SrPtIn (P-62m) | SevenNet-0 (machine-learned potential) | atomic volume 24.9 Å^3/atom